Relaxed structures from a DFT study of Ni at the coincidence interface of Mo(110) with two sheets of graphene

They can include metastable forms and reference structures, such as a clean host or a free molecule. Learned potentials proposed many of the starting structures, and made any amorphous part.

A periodic cell (C88Mo95Ni), relaxed in r2SCAN+rVV10 with the first 60 atoms held:
184
Lattice="1.8149 10.2666 0 -9.9819 5.1333 0 1.5356 -0.8638 19.158" pbc="T T T"
C -5.473 10.73 13.515
C -4.086 11.024 13.556
C -4.894 8.398 13.664
C -3.52 8.694 13.7
C -5.863 9.403 13.68
C -3.122 10.023 13.72
C -6.438 11.729 13.681
C -6.036 13.057 13.738
C -4.665 13.352 13.743
C -3.699 12.345 13.768
C -5.284 7.086 13.942
C -6.088 4.4 14.004
C 2.191 6.304 14.019
C -2.564 7.698 13.98
C -7.204 9.109 14.049
C -6.99 14.052 14.034
C -4.173 2.376 14.132
C -4.732 4.732 14.127
C -8.411 5.111 14.133
C -7.046 5.419 14.098
C -4.325 6.07 14.054
C -2.96 6.374 14.087
C -6.639 6.76 14.107
C -1.772 10.313 14.091
C 1.794 4.966 14.169
C 1.209 7.289 14.19
C -7.604 7.77 14.231
C -1.184 7.99 14.183
C 1.611 8.627 14.218
C -0.783 9.33 14.216
C 0.599 0.989 14.321
C -1.795 1.696 14.327
C 0.995 2.318 14.279
C -3.769 3.719 14.279
C -2.386 4.034 14.284
C 0.403 4.657 14.289
C -1.989 5.363 14.285
C -0.193 6.996 14.263
C 0.618 9.624 14.3
C -1.373 11.651 14.26
C -0.797 0.695 14.408
C -1.396 3.029 14.396
C 0.005 3.324 14.389
C -0.593 5.658 14.356
Mo -6.158 7.075 16.447
Mo 1.085 1.962 16.542
Mo -7.962 4.524 16.469
Mo -5.227 4.489 16.457
Mo -2.489 4.467 16.54
Mo -3.43 7.044 16.461
Mo 2.043 7.047 16.482
Mo -0.707 7.073 16.534
Mo -7.042 9.609 16.457
Mo -4.327 9.641 16.536
Mo -1.64 9.649 16.503
Mo 1.114 9.608 16.546
Mo -5.235 12.199 16.531
Mo -2.529 12.222 16.48
Mo -1.604 1.899 16.568
Mo 0.206 4.518 16.552
Mo -0.409 2.801 1.746
Mo -9.489 5.365 1.735
Mo -6.777 5.38 1.735
Mo -4.051 5.376 1.745
Mo -7.674 7.937 1.734
Mo -4.959 7.942 1.739
Mo -2.224 7.929 1.749
Mo 0.493 7.935 1.745
Mo -8.58 10.504 1.742
Mo -5.867 10.501 1.735
Mo -3.141 10.5 1.747
Mo -6.769 13.068 1.735
Mo -4.053 13.073 1.738
Mo -3.141 2.803 1.754
Mo -1.32 5.372 1.752
Mo -0.421 10.504 1.75
Mo -4.951 11.79 3.948
Mo -1.315 1.525 3.977
Mo -7.675 4.094 3.962
Mo -4.956 4.096 3.962
Mo -2.226 4.092 3.974
Mo 0.49 4.095 3.968
Mo -8.583 6.663 3.962
Mo -5.86 6.658 3.958
Mo -3.141 6.659 3.983
Mo -0.406 6.655 3.987
Mo -6.771 9.226 3.969
Mo -4.035 9.217 3.958
Mo -1.311 9.219 3.973
Mo 1.402 9.229 3.968
Mo -7.679 11.796 3.966
Mo -2.228 11.793 3.969
Mo -5.843 10.524 6.144
Mo 0.497 0.228 6.205
Mo -3.128 2.833 6.201
Mo -0.417 2.798 6.205
Mo -6.776 5.386 6.187
Mo -4.055 5.386 6.191
Mo -1.325 5.376 6.22
Mo 1.42 5.352 6.225
Mo -7.708 7.919 6.185
Mo -2.221 7.938 6.212
Mo 0.507 7.947 6.229
Mo -4.986 7.967 6.191
Mo -3.102 10.527 6.172
Mo -0.399 10.513 6.209
Mo -6.758 13.082 6.161
Mo -4.021 13.105 6.177
Ni -6.812 9.193 8.225
Mo -1.322 1.53 8.322
Mo -7.681 4.127 8.336
Mo -2.222 4.094 8.334
Mo -5.846 6.658 8.343
Mo -4.065 9.284 8.275
Mo -7.626 11.794 8.331
Mo -4.934 11.82 8.286
Mo -4.94 4.09 8.381
Mo 0.47 4.122 8.391
Mo -0.407 6.638 8.416
Mo -8.596 6.707 8.385
Mo -3.138 6.678 8.368
Mo -1.334 9.211 8.392
Mo 1.397 9.218 8.377
Mo -2.199 11.774 8.384
C -6.473 10.194 10.237
C -6.879 8.845 10.261
C -5.059 10.488 10.308
C -5.868 7.85 10.419
C -4.474 8.147 10.435
C 1.148 5.749 10.545
C -8.266 8.538 10.52
C -4.074 9.483 10.483
C -7.448 11.19 10.507
C -4.662 11.823 10.508
C -5.659 12.821 10.493
C -7.07 3.893 10.607
C -6.263 6.529 10.601
C -2.684 9.805 10.554
C -7.055 12.52 10.592
C -5.667 4.187 10.675
C 0.748 4.408 10.704
C -8.056 4.882 10.749
C -5.267 5.524 10.652
C -7.658 6.223 10.682
C 0.193 6.77 10.746
C -3.492 7.143 10.667
C -2.123 7.455 10.688
C -1.712 8.801 10.704
C -3.269 12.129 10.658
C -4.682 3.197 10.82
C -3.884 5.819 10.814
C -1.166 6.437 10.839
C -8.645 7.212 10.798
C -2.28 11.143 10.762
C 0.601 8.098 10.904
C 1.966 8.396 10.863
C -0.359 9.116 10.958
C 2.369 9.72 10.983
C -0.59 4.112 11.088
C -2.929 4.822 11.1
C -1.559 5.121 11.096
C -0.403 0.453 11.238
C -0.007 1.787 11.183
C -3.331 3.493 11.163
C 0.03 10.428 11.227
C -0.94 11.433 11.16
C -2.365 2.495 11.328
C -0.976 2.791 11.313
Mo -6.162 3.218 18.645
Mo -7.048 5.781 18.643
Mo -4.33 5.794 18.64
Mo -5.222 8.356 18.644
Mo 0.214 0.652 18.709
Mo -3.445 3.215 18.684
Mo -0.696 3.222 18.723
Mo 2.05 3.228 18.675
Mo -1.608 5.788 18.703
Mo 1.136 5.795 18.678
Mo -2.51 8.34 18.673
Mo 0.207 8.347 18.686
Mo 2.925 8.357 18.677
Mo -6.14 10.933 18.653
Mo -3.432 10.906 18.665
Mo -0.72 10.906 18.689

A periodic cell (C88Mo95Ni), relaxed in r2SCAN+rVV10 with the first 60 atoms held:
184
Lattice="1.8149 10.2666 0 -9.9819 5.1333 0 1.5356 -0.8638 19.158" pbc="T T T"
C -5.473 10.73 13.515
C -4.086 11.024 13.556
C -4.894 8.398 13.664
C -3.52 8.694 13.7
C -5.863 9.403 13.68
C -3.122 10.023 13.72
C -6.438 11.729 13.681
C -6.036 13.057 13.738
C -4.665 13.352 13.743
C -3.699 12.345 13.768
C -5.284 7.086 13.942
C -6.088 4.4 14.004
C 2.191 6.304 14.019
C -2.564 7.698 13.98
C -7.204 9.109 14.049
C -6.99 14.052 14.034
C -4.173 2.376 14.132
C -4.732 4.732 14.127
C -8.411 5.111 14.133
C -7.046 5.419 14.098
C -4.325 6.07 14.054
C -2.96 6.374 14.087
C -6.639 6.76 14.107
C -1.772 10.313 14.091
C 1.794 4.966 14.169
C 1.209 7.289 14.19
C -7.604 7.77 14.231
C -1.184 7.99 14.183
C 1.611 8.627 14.218
C -0.783 9.33 14.216
C 0.599 0.989 14.321
C -1.795 1.696 14.327
C 0.995 2.318 14.279
C -3.769 3.719 14.279
C -2.386 4.034 14.284
C 0.403 4.657 14.289
C -1.989 5.363 14.285
C -0.193 6.996 14.263
C 0.618 9.624 14.3
C -1.373 11.651 14.26
C -0.797 0.695 14.408
C -1.396 3.029 14.396
C 0.005 3.324 14.389
C -0.593 5.658 14.356
Mo -6.158 7.075 16.447
Mo 1.085 1.962 16.542
Mo -7.962 4.524 16.469
Mo -5.227 4.489 16.457
Mo -2.489 4.467 16.54
Mo -3.43 7.044 16.461
Mo 2.043 7.047 16.482
Mo -0.707 7.073 16.534
Mo -7.042 9.609 16.457
Mo -4.327 9.641 16.536
Mo -1.64 9.649 16.503
Mo 1.114 9.608 16.546
Mo -5.235 12.199 16.531
Mo -2.529 12.222 16.48
Mo -1.604 1.899 16.568
Mo 0.206 4.518 16.552
Mo -0.412 2.797 1.742
Mo -9.488 5.363 1.738
Mo -6.783 5.374 1.733
Mo -4.058 5.37 1.745
Mo -7.674 7.928 1.732
Mo -4.966 7.937 1.735
Mo -2.229 7.925 1.749
Mo 0.491 7.934 1.742
Mo -8.585 10.5 1.74
Mo -5.87 10.5 1.734
Mo -3.144 10.493 1.744
Mo -0.424 10.501 1.748
Mo -6.772 13.066 1.735
Mo -4.056 13.067 1.738
Mo -3.144 2.801 1.755
Mo -1.323 5.365 1.752
Mo -1.319 1.515 3.968
Mo -7.681 4.089 3.962
Mo -4.963 4.098 3.959
Mo -2.229 4.086 3.979
Mo 0.494 4.079 3.962
Mo -5.86 6.648 3.975
Mo -8.596 6.657 3.979
Mo -3.145 6.652 3.966
Mo -0.418 6.653 3.974
Mo -6.773 9.217 3.962
Mo -4.044 9.216 3.958
Mo -1.32 9.212 3.975
Mo 1.392 9.22 3.964
Mo -7.688 11.789 3.965
Mo -4.952 11.787 3.955
Mo -2.232 11.786 3.961
Mo -5.869 10.507 6.139
Mo 0.489 0.234 6.204
Mo -3.164 2.785 6.152
Mo -0.453 2.818 6.234
Mo -4.014 5.35 6.227
Mo -6.775 5.37 6.192
Mo -1.312 5.409 6.177
Mo 1.372 5.359 6.192
Mo -7.699 7.925 6.19
Mo -4.945 7.925 6.169
Mo -2.229 7.925 6.216
Mo 0.497 7.956 6.231
Mo -3.119 10.501 6.178
Mo -0.397 10.516 6.213
Mo -6.773 13.077 6.16
Mo -4.028 13.094 6.177
Ni -2.227 4.065 8.066
Mo -1.325 1.524 8.316
Mo -7.696 4.118 8.34
Mo -5.867 6.64 8.327
Mo -6.76 9.205 8.306
Mo -4.069 9.272 8.306
Mo -7.665 11.762 8.326
Mo -4.948 11.833 8.288
Mo -4.938 4.094 8.375
Mo 0.503 4.088 8.399
Mo -0.446 6.616 8.4
Mo -8.63 6.687 8.392
Mo -3.103 6.667 8.439
Mo -1.348 9.226 8.389
Mo 1.377 9.169 8.394
Mo -2.196 11.801 8.362
C -5.119 10.657 10.414
C -5.927 8.029 10.469
C -4.528 8.324 10.524
C -4.127 9.651 10.537
C -2.74 9.969 10.54
C -6.524 10.363 10.452
C -4.719 11.991 10.512
C -5.719 12.993 10.48
C -7.136 4.062 10.597
C -5.732 4.355 10.647
C -5.331 5.692 10.64
C 1.089 5.917 10.623
C -6.326 6.69 10.582
C -6.924 9.031 10.554
C -7.511 11.369 10.581
C -3.324 12.303 10.605
C -7.116 12.7 10.571
C -8.124 5.056 10.748
C -7.724 6.395 10.713
C 0.126 6.931 10.75
C -3.554 7.312 10.702
C -2.186 7.618 10.72
C -8.314 8.719 10.675
C -1.774 8.96 10.694
C -2.337 11.312 10.713
C -4.74 3.371 10.788
C 0.683 4.579 10.79
C -3.945 5.983 10.809
C 0.537 8.267 10.83
C 1.9 8.575 10.813
C 1.276 2.249 10.865
C -1.232 6.597 10.861
C -0.421 9.287 10.889
C 2.304 9.895 10.978
C -2.996 4.993 11.146
C -0.999 11.608 11.096
C -0.471 0.624 11.226
C -0.075 1.957 11.207
C -3.396 3.667 11.152
C -0.659 4.286 11.151
C -1.629 5.289 11.16
C -0.032 10.6 11.164
C -2.431 2.666 11.302
C -1.047 2.962 11.327
Mo -6.162 3.218 18.648
Mo -7.05 5.78 18.643
Mo -4.33 5.791 18.639
Mo -5.225 8.352 18.643
Mo 0.213 0.649 18.712
Mo -3.446 3.212 18.684
Mo -0.699 3.218 18.72
Mo 2.048 3.226 18.676
Mo -1.609 5.786 18.704
Mo 1.135 5.792 18.676
Mo -2.511 8.339 18.674
Mo 0.206 8.346 18.682
Mo 2.923 8.355 18.675
Mo -6.141 10.931 18.653
Mo -3.435 10.904 18.665
Mo -0.723 10.904 18.687

A periodic cell (C88Mo95Ni), relaxed in r2SCAN+rVV10 with the first 60 atoms held:
184
Lattice="1.8149 10.2666 0 -9.9819 5.1333 0 1.5356 -0.8638 19.158" pbc="T T T"
C -5.473 10.73 13.515
C -4.086 11.024 13.556
C -4.894 8.398 13.664
C -3.52 8.694 13.7
C -5.863 9.403 13.68
C -3.122 10.023 13.72
C -6.438 11.729 13.681
C -6.036 13.057 13.738
C -4.665 13.352 13.743
C -3.699 12.345 13.768
C -5.284 7.086 13.942
C -6.088 4.4 14.004
C 2.191 6.304 14.019
C -2.564 7.698 13.98
C -7.204 9.109 14.049
C -6.99 14.052 14.034
C -4.173 2.376 14.132
C -4.732 4.732 14.127
C -8.411 5.111 14.133
C -7.046 5.419 14.098
C -4.325 6.07 14.054
C -2.96 6.374 14.087
C -6.639 6.76 14.107
C -1.772 10.313 14.091
C 1.794 4.966 14.169
C 1.209 7.289 14.19
C -7.604 7.77 14.231
C -1.184 7.99 14.183
C 1.611 8.627 14.218
C -0.783 9.33 14.216
C 0.599 0.989 14.321
C -1.795 1.696 14.327
C 0.995 2.318 14.279
C -3.769 3.719 14.279
C -2.386 4.034 14.284
C 0.403 4.657 14.289
C -1.989 5.363 14.285
C -0.193 6.996 14.263
C 0.618 9.624 14.3
C -1.373 11.651 14.26
C -0.797 0.695 14.408
C -1.396 3.029 14.396
C 0.005 3.324 14.389
C -0.593 5.658 14.356
Mo -6.158 7.075 16.447
Mo 1.085 1.962 16.542
Mo -7.962 4.524 16.469
Mo -5.227 4.489 16.457
Mo -2.489 4.467 16.54
Mo -3.43 7.044 16.461
Mo 2.043 7.047 16.482
Mo -0.707 7.073 16.534
Mo -7.042 9.609 16.457
Mo -4.327 9.641 16.536
Mo -1.64 9.649 16.503
Mo 1.114 9.608 16.546
Mo -5.235 12.199 16.531
Mo -2.529 12.222 16.48
Mo -1.604 1.899 16.568
Mo 0.206 4.518 16.552
Mo -0.413 2.794 1.747
Mo -9.49 5.363 1.742
Mo -6.775 5.368 1.734
Mo -4.06 5.37 1.742
Mo -1.317 5.363 1.749
Mo -7.677 7.931 1.73
Mo -4.963 7.937 1.737
Mo -2.229 7.924 1.747
Mo 0.49 7.935 1.746
Mo -8.582 10.501 1.739
Mo -5.867 10.499 1.734
Mo -3.142 10.494 1.747
Mo -6.77 13.066 1.735
Mo -4.059 13.069 1.742
Mo -3.143 2.798 1.752
Mo -0.419 10.499 1.753
Mo -1.324 1.515 3.984
Mo -7.687 4.092 3.979
Mo -4.946 4.082 3.976
Mo -2.233 4.087 3.968
Mo 0.49 4.083 3.964
Mo -8.583 6.643 3.963
Mo -3.133 6.647 3.966
Mo -5.865 6.652 3.961
Mo -0.416 6.652 3.979
Mo -6.779 9.217 3.96
Mo -4.038 9.214 3.961
Mo -1.318 9.211 3.973
Mo 1.403 9.216 3.968
Mo -7.684 11.787 3.964
Mo -4.958 11.787 3.959
Mo -2.234 11.79 3.963
Mo -5.859 10.502 6.14
Mo 0.458 0.258 6.244
Mo -3.095 2.788 6.227
Mo -0.388 2.828 6.171
Mo -6.772 5.371 6.19
Mo -4.045 5.369 6.193
Mo -1.337 5.355 6.225
Mo 1.38 5.376 6.199
Mo -7.699 7.918 6.189
Mo -4.955 7.93 6.154
Mo -2.231 7.911 6.221
Mo 0.494 7.945 6.234
Mo -3.113 10.515 6.174
Mo -0.423 10.463 6.172
Mo -6.784 13.082 6.176
Mo -4.03 13.086 6.18
Ni -1.306 1.526 8.071
Mo -7.677 4.118 8.338
Mo -2.228 4.067 8.334
Mo -5.848 6.638 8.325
Mo -6.768 9.19 8.304
Mo -4.057 9.252 8.303
Mo -7.648 11.743 8.333
Mo -4.958 11.819 8.294
Mo -4.908 4.063 8.362
Mo 0.47 4.082 8.393
Mo -0.4 6.637 8.412
Mo -8.583 6.657 8.401
Mo -3.126 6.695 8.386
Mo -1.307 9.253 8.386
Mo -2.23 11.778 8.36
Mo 1.356 9.193 8.462
C -6.508 10.367 10.442
C -5.103 10.662 10.431
C -5.908 8.033 10.471
C -4.508 8.328 10.519
C -6.907 9.034 10.547
C -4.111 9.657 10.535
C -2.723 9.976 10.541
C -4.703 11.993 10.525
C -5.701 12.996 10.477
C -7.117 4.069 10.579
C 1.108 5.923 10.636
C -6.307 6.698 10.592
C -7.494 11.374 10.59
C -3.308 12.305 10.603
C -7.095 12.702 10.573
C -5.716 4.362 10.655
C -8.108 5.066 10.691
C -5.314 5.702 10.666
C -7.708 6.403 10.691
C -3.534 7.318 10.717
C -2.167 7.625 10.741
C -8.296 8.723 10.683
C -1.757 8.966 10.693
C -2.317 11.315 10.719
C -4.729 3.376 10.776
C 0.705 4.582 10.801
C -3.933 5.996 10.846
C 0.145 6.936 10.75
C 0.555 8.275 10.792
C 1.919 8.581 10.777
C 1.288 2.254 10.862
C -1.211 6.607 10.877
C -0.402 9.298 10.865
C 2.31 9.908 10.891
C -3.374 3.668 11.111
C -0.638 4.286 11.148
C -2.976 4.998 11.119
C -1.606 5.294 11.147
C -0.983 11.606 11.117
C -0.458 0.632 11.207
C -0.057 1.959 11.217
C -0.015 10.604 11.174
C -2.41 2.664 11.29
C -1.027 2.961 11.334
Mo -7.048 5.78 18.645
Mo -4.332 5.79 18.639
Mo -5.221 8.354 18.643
Mo 0.214 0.649 18.709
Mo -6.163 3.217 18.65
Mo -3.445 3.212 18.683
Mo -0.698 3.217 18.723
Mo 2.049 3.225 18.673
Mo -1.608 5.785 18.704
Mo 1.137 5.792 18.675
Mo -2.511 8.339 18.673
Mo 0.206 8.346 18.683
Mo 2.924 8.355 18.676
Mo -6.142 10.931 18.655
Mo -3.432 10.906 18.666
Mo -0.721 10.904 18.692

A slab (C88Mo95Ni), relaxed in r2SCAN+rVV10 with the first 60 atoms held:
184
Lattice="1.8149 10.2666 0 -9.9819 5.1333 0 0 0 30.06" pbc="T T F"
C -5.473 10.73 9.573
C -4.086 11.024 9.614
C -4.894 8.398 9.722
C -5.863 9.403 9.737
C -6.438 11.729 9.739
C -3.52 8.694 9.757
C -3.122 10.023 9.778
C -3.699 12.345 9.825
C -6.036 13.057 9.795
C -4.665 13.352 9.801
C -5.284 7.086 10
C -2.564 7.698 10.038
C -6.088 4.4 10.061
C -4.325 6.07 10.112
C -2.96 6.374 10.145
C -7.204 9.109 10.107
C -1.772 10.313 10.148
C -7.791 11.437 10.077
C -6.99 14.052 10.092
C -4.173 2.376 10.19
C -4.732 4.732 10.185
C -8.411 5.111 10.191
C -7.046 5.419 10.156
C -6.639 6.76 10.165
C 1.209 7.289 10.248
C -1.184 7.99 10.241
C -8.188 10.099 10.226
C -3.769 3.719 10.337
C -2.386 4.034 10.342
C 0.403 4.657 10.347
C -1.989 5.363 10.343
C -0.193 6.996 10.321
C -8.987 7.451 10.337
C -7.604 7.77 10.289
C -0.783 9.33 10.274
C -1.373 11.651 10.318
C -8.371 13.76 10.276
C -1.795 1.696 10.385
C 0.005 3.324 10.447
C -0.593 5.658 10.414
C -9.383 6.122 10.379
C 0.618 9.624 10.358
C -0.797 0.695 10.466
C -1.396 3.029 10.454
Mo -7.962 4.524 12.526
Mo -5.227 4.489 12.514
Mo -3.43 7.044 12.519
Mo -6.158 7.075 12.505
Mo -7.042 9.609 12.515
Mo -7.939 12.18 12.54
Mo -2.529 12.222 12.537
Mo -1.604 1.899 12.626
Mo -2.489 4.467 12.597
Mo 0.206 4.518 12.61
Mo -8.897 7.095 12.6
Mo -0.707 7.073 12.592
Mo -4.327 9.641 12.594
Mo -1.64 9.649 12.56
Mo 1.114 9.608 12.603
Mo -5.235 12.199 12.588
C -4.366 9.78 6.495
C -5.347 10.788 6.479
C -4.943 12.118 6.534
C -4.768 8.452 6.588
C -2.014 9.082 6.633
C -2.991 10.088 6.554
C -6.721 10.48 6.557
C -2.59 11.417 6.645
C -7.699 11.486 6.619
C -3.57 12.423 6.634
C -7.296 12.816 6.632
C -5.922 13.123 6.618
C 0.913 6.047 6.743
C -0.066 7.053 6.748
C -3.79 7.448 6.688
C -2.416 7.753 6.685
C -6.141 8.148 6.685
C 0.336 8.382 6.732
C -7.121 9.154 6.681
C -0.643 9.389 6.728
C -8.273 13.821 6.739
C -4.987 3.48 6.782
C -7.337 4.181 6.751
C -5.965 4.487 6.798
C -5.563 5.816 6.828
C -4.19 6.124 6.816
C -1.439 6.749 6.789
C -6.54 6.824 6.814
C -8.488 8.85 6.848
C -0.243 10.715 6.832
C -1.224 11.72 6.82
C -7.872 15.147 6.848
C -0.685 0.752 6.925
C -2.638 2.78 6.94
C -3.617 3.787 6.903
C 0.513 4.722 6.863
C -3.214 5.117 6.905
C -8.314 5.185 6.853
C -1.84 5.423 6.905
C -7.912 6.515 6.895
C -8.89 7.522 6.944
C -0.282 2.081 6.995
C -1.263 3.087 7.006
C -0.86 4.418 6.961
Mo -6.162 3.216 14.71
Mo -3.448 3.212 14.739
Mo -7.05 5.779 14.7
Mo -4.332 5.79 14.696
Mo -2.512 8.337 14.733
Mo 0.204 8.344 14.742
Mo -7.935 8.356 14.733
Mo -5.223 8.353 14.703
Mo -8.847 10.925 14.734
Mo -6.142 10.929 14.714
Mo -3.435 10.903 14.726
Mo -0.723 10.904 14.745
Mo -7.059 13.488 14.735
Mo -0.7 3.216 14.783
Mo -9.771 5.779 14.768
Mo -1.61 5.783 14.762
Mo -1.614 1.933 16.969
Mo -7.956 4.495 16.956
Mo -5.247 4.502 16.953
Mo -2.528 4.505 16.962
Mo 0.217 4.498 16.97
Mo -8.857 7.061 16.962
Mo -6.14 7.062 16.953
Mo -3.429 7.07 16.958
Mo -0.697 7.06 16.969
Mo -7.05 9.633 16.961
Mo -4.335 9.634 16.952
Mo -1.616 9.628 16.97
Mo 1.109 9.634 16.97
Mo -7.955 12.199 16.965
Mo -5.24 12.197 16.955
Mo -2.521 12.199 16.964
Mo -6.149 3.22 19.187
Mo -3.429 3.216 19.192
Mo -0.701 3.213 19.185
Mo -9.775 5.78 19.192
Mo -7.053 5.784 19.193
Mo -4.336 5.78 19.187
Mo -1.606 5.779 19.187
Mo -2.519 8.349 19.191
Mo 0.209 8.345 19.191
Mo -7.957 8.35 19.191
Mo -5.241 8.35 19.186
Mo -8.871 10.917 19.204
Mo -6.138 10.911 19.198
Mo -3.432 10.919 19.188
Mo -0.701 10.918 19.193
Mo -7.051 13.479 19.188
Mo -1.611 1.93 21.431
Mo -7.956 4.502 21.429
Mo -5.239 4.5 21.431
Mo -2.51 4.498 21.428
Mo 0.204 4.497 21.426
Mo -3.442 7.041 21.385
Mo -8.873 7.065 21.429
Mo -6.144 7.077 21.429
Mo -0.729 7.085 21.446
Mo -7.048 9.63 21.421
Mo -4.304 9.613 21.444
Mo 1.113 9.62 21.431
Mo -1.593 9.655 21.387
Mo -7.965 12.197 21.423
Mo -5.238 12.201 21.426
Mo -2.526 12.201 21.427
Ni -2.518 8.349 23.353
Mo -3.425 3.217 23.542
Mo -9.785 5.774 23.549
Mo -7.046 5.789 23.55
Mo -4.3 5.818 23.523
Mo -1.585 5.769 23.545
Mo 0.227 8.32 23.546
Mo -5.258 8.376 23.548
Mo -3.45 10.929 23.546
Mo -0.732 10.881 23.521
Mo -6.133 3.228 23.564
Mo -0.716 3.205 23.561
Mo -7.959 8.346 23.556
Mo -8.877 10.913 23.552
Mo -6.135 10.916 23.553
Mo -7.053 13.483 23.557

A slab (C88Mo96Ni), relaxed in r2SCAN+rVV10 with the first 60 atoms held:
185
Lattice="1.8149 10.2666 0 -9.9819 5.1333 0 0 0 30.06" pbc="T T F"
C -5.473 10.73 9.573
C -4.086 11.024 9.614
C -4.894 8.398 9.722
C -5.863 9.403 9.737
C -6.438 11.729 9.739
C -3.52 8.694 9.757
C -3.122 10.023 9.778
C -3.699 12.345 9.825
C -6.036 13.057 9.795
C -4.665 13.352 9.801
C -5.284 7.086 10
C -2.564 7.698 10.038
C -6.088 4.4 10.061
C -4.325 6.07 10.112
C -2.96 6.374 10.145
C -7.204 9.109 10.107
C -1.772 10.313 10.148
C -7.791 11.437 10.077
C -6.99 14.052 10.092
C -4.173 2.376 10.19
C -4.732 4.732 10.185
C -8.411 5.111 10.191
C -7.046 5.419 10.156
C -6.639 6.76 10.165
C 1.209 7.289 10.248
C -1.184 7.99 10.241
C -8.188 10.099 10.226
C -3.769 3.719 10.337
C -2.386 4.034 10.342
C 0.403 4.657 10.347
C -1.989 5.363 10.343
C -0.193 6.996 10.321
C -8.987 7.451 10.337
C -7.604 7.77 10.289
C -0.783 9.33 10.274
C -1.373 11.651 10.318
C -8.371 13.76 10.276
C -1.795 1.696 10.385
C 0.005 3.324 10.447
C -0.593 5.658 10.414
C -9.383 6.122 10.379
C 0.618 9.624 10.358
C -0.797 0.695 10.466
C -1.396 3.029 10.454
Mo -7.962 4.524 12.526
Mo -5.227 4.489 12.514
Mo -3.43 7.044 12.519
Mo -6.158 7.075 12.505
Mo -7.042 9.609 12.515
Mo -7.939 12.18 12.54
Mo -2.529 12.222 12.537
Mo -1.604 1.899 12.626
Mo -2.489 4.467 12.597
Mo 0.206 4.518 12.61
Mo -8.897 7.095 12.6
Mo -0.707 7.073 12.592
Mo -4.327 9.641 12.594
Mo -1.64 9.649 12.56
Mo 1.114 9.608 12.603
Mo -5.235 12.199 12.588
C -4.372 9.734 6.496
C -5.353 10.741 6.481
C -4.95 12.072 6.536
C -4.775 8.406 6.589
C -2.021 9.036 6.631
C -2.998 10.042 6.554
C -6.728 10.433 6.557
C -7.706 11.44 6.617
C -2.597 11.371 6.646
C -3.577 12.377 6.636
C -7.303 12.77 6.631
C -5.929 13.077 6.619
C 0.907 6.001 6.739
C -0.073 7.007 6.743
C -3.796 7.402 6.689
C -2.423 7.707 6.683
C -6.147 8.102 6.687
C 0.329 8.336 6.728
C -7.127 9.107 6.681
C -0.65 9.343 6.725
C -8.279 13.775 6.737
C -4.993 3.433 6.784
C -7.344 4.134 6.753
C -5.971 4.44 6.801
C -5.57 5.77 6.831
C -4.197 6.077 6.818
C -1.446 6.702 6.785
C -6.547 6.777 6.817
C -8.495 8.804 6.847
C -0.25 10.669 6.831
C -1.231 11.674 6.82
C -7.879 15.101 6.848
C -0.692 0.706 6.925
C -2.645 2.734 6.94
C -3.624 3.74 6.904
C 0.507 4.675 6.86
C -8.32 5.139 6.855
C -3.221 5.071 6.906
C -1.847 5.377 6.902
C -7.918 6.469 6.897
C -8.896 7.476 6.945
C -0.289 2.035 6.995
C -1.27 3.041 7.005
C -0.866 4.371 6.959
Mo -6.163 3.215 14.708
Mo -3.447 3.212 14.74
Mo -7.05 5.777 14.702
Mo -4.333 5.789 14.698
Mo -2.513 8.336 14.732
Mo 0.204 8.345 14.74
Mo -7.935 8.355 14.732
Mo -5.224 8.352 14.702
Mo -8.848 10.924 14.734
Mo -6.142 10.929 14.714
Mo -3.435 10.903 14.724
Mo -0.723 10.904 14.748
Mo -7.06 13.487 14.735
Mo -0.7 3.215 14.78
Mo -9.772 5.78 14.768
Mo -1.61 5.782 14.759
Mo -1.616 1.932 16.974
Mo -7.955 4.497 16.958
Mo -5.246 4.5 16.956
Mo -2.527 4.501 16.964
Mo 0.214 4.498 16.968
Mo -8.86 7.061 16.964
Mo -6.141 7.061 16.954
Mo -3.433 7.065 16.951
Mo -0.698 7.061 16.969
Mo -7.048 9.631 16.96
Mo -4.335 9.632 16.952
Mo -1.615 9.628 16.966
Mo 1.109 9.635 16.972
Mo -7.956 12.203 16.961
Mo -5.238 12.199 16.954
Mo -2.524 12.2 16.965
Mo -6.149 3.219 19.194
Mo -3.429 3.215 19.197
Mo -0.702 3.215 19.186
Mo -9.776 5.783 19.195
Mo -7.053 5.781 19.194
Mo -4.334 5.781 19.193
Mo -1.614 5.782 19.184
Mo -7.953 8.344 19.19
Mo -5.238 8.344 19.188
Mo 0.208 8.347 19.191
Mo -2.519 8.351 19.189
Mo -8.866 10.912 19.197
Mo -6.144 10.916 19.188
Mo -3.432 10.92 19.188
Mo -0.707 10.916 19.194
Mo -7.051 13.482 19.191
Mo -1.61 1.931 21.434
Mo -7.966 4.508 21.433
Mo -5.236 4.491 21.432
Mo -2.514 4.495 21.428
Mo 0.218 4.516 21.394
Mo -8.869 7.07 21.428
Mo -6.148 7.063 21.43
Mo -3.429 7.052 21.422
Mo -0.703 7.066 21.417
Mo -7.049 9.632 21.419
Mo -4.335 9.629 21.418
Mo -1.624 9.615 21.396
Mo 1.11 9.633 21.429
Mo -7.957 12.209 21.424
Mo -5.238 12.201 21.43
Mo -2.519 12.196 21.427
Mo -2.53 8.347 23.538
Mo -8.858 10.916 23.536
Mo -6.133 3.213 23.562
Mo -3.413 3.204 23.605
Mo -0.665 3.266 23.572
Mo -9.79 5.795 23.607
Mo -7.07 5.784 23.561
Mo -4.325 5.763 23.56
Mo -1.608 5.781 23.555
Mo -5.236 8.343 23.553
Mo 0.203 8.349 23.555
Mo -7.965 8.354 23.556
Mo -6.148 10.919 23.552
Mo -3.423 10.909 23.557
Mo -0.74 10.866 23.569
Mo -7.059 13.501 23.56
Ni -1.613 1.934 25.297
